Simulation summary

r²SCAN+D3(BJ) run on Mo3SSe5 (space group Cm, No. 8), -1.5% (001) biaxial strain (remark: doubtful) finished: electron effective mass = 0.60 m_0